First-principles data

We ran ωB97M-V/SMD//B3LYP-D4 with no outer waters on [VCl2(OH)(H2O)3] dissolved in water (oct., spin mult. 3) and found that its Wiberg bond order from V to Cl is 0.53, its Wiberg bond order from V to hydroxide is 0.89, its lowest Wiberg bond order from V to water is 0.21 and its highest Wiberg bond order from V to water is 0.28.